cerium-doped ZrO₂ in the polar Pca2_1 phase, Ce on 6.25% of cation sites, at zero stress, single quasirandom Zr₃₀Ce₂O₆₄ supercell without domain walls, tensor axes: 1 long axis, 3 along P (P = 0 in fluorite); LDA (remark: not checked against measurements); elastic stiffness constant C11 389 GPa; elastic stiffness constant C22 388 GPa; elastic stiffness constant C33 369 GPa; elastic stiffness constant C23 136 GPa; elastic stiffness constant C13 131 GPa; elastic stiffness constant C12 165 GPa
a-InGaZnO₄ model prepared by cooling at 270 K/ps, O atom (bonded to 1 In, 1 Ga and 1 Zn; to 2 In, 1 Ga and 1 Zn without the defect; 3.98 Å from the defect) at an O vacancy holding one H (charge -1; as H on metal; the missing O was bonded to 2 In and 1 Zn; nearest metals In at 1.9 Å, In at 2.0 Å, In at 2.6 Å, Ga at 3.2 Å and Ga at 3.3 Å); HSE06 on r2SCAN geometries (remark: such values missed their lab check; a learned potential made the glass; metals trap two of the electrons, and in HSE06 such forms are almost never as stable as charge +1; includes a lasting rearrangement of the glass); ¹⁷O QCC (C_Q) 2.69 MHz
methylated a-SiO₂ (SiOCH model) with 2.8 Si-CH₃ and 1.4 OH per nm², reaction O-H* + Ru(acac)2(CO)2 → O-Ru(acac)(CO)2* + Hacac (Ru(acac)2(CO)2 = bis(acetylacetonato)dicarbonylruthenium), 1.45 nm² supercell; rev-vdW-DF2//r2SCAN+rVV10 (remark: r2SCAN+rVV10 missed its lab check on barriers; one patch of a glass that a learned potential made; the slab may have a lower form); transition-state energy relative to the adsorbed state 1.26 eV; ETS relative to the separated reactants 0.29 eV
HfO2 (Pca21), vacancy of Hf, net spin 1 μB at charge -1 and 0 μB at charge -2; HISS (remark: such barriers missed their lab check, and real ones can be far lower); classical electron trapping barrier from configuration-coordinate potential energy curves, defect charge -1 before capture 1.40 eV; Marcus electron-capture barrier, q = -1 1.23 eV; Eb (Marcus), hole capture, q = -2 0.08 eV